First-principles data

a photodiode's simulation (drift-diffusion, with HSE06's gap and AMSET on r2SCAN's bands) gives the copper zinc gallium telluride CuZn₂GaTe₄ in I4̄2m (wavelength: 450, thickness: 1000, diameter: 30, bias: 2, gap: HSE06, bands: semilocal) a photodiode bandwidth of 27.71 GHz, a quantum efficiency at 450 nm of 100 %, a bandwidth-efficiency product of 27.71 GHz and a saturation current density of 2411.9 A/cm².